Compound	Symmetry	Theory	Remark	ΔH_f [eV/atom]
orthorhombic Cd2HgMgSe4	Pmm2, orthorhombic	HSE06	-	-0.81
orthorhombic Ba2CuSe3	Immm, orthorhombic	r2SCAN+D4	doubtful: it includes the strain energy of another functional's geometry	-1.59
BaYF5	P4/mmm	RPA@r2SCAN	-	-4.29
hexagonal RePtMo2S8	P-6m2, hexagonal	MACE-MPA-0 (machine-learned potential)	doubtful: it includes the strain energy of another functional's geometry	-0.46
TiNI	P4/nmm	HSE06+D3(BJ)	-	-1.29
cubic LiRbKAs	F-43m, cubic	WC	-	-0.10
rhombohedral MgCd2ZnTe4	R3m, rhombohedral	PBEsol	-	-0.48
orthorhombic InAl2BP4	Amm2, orthorhombic	PBEsol	-	-0.20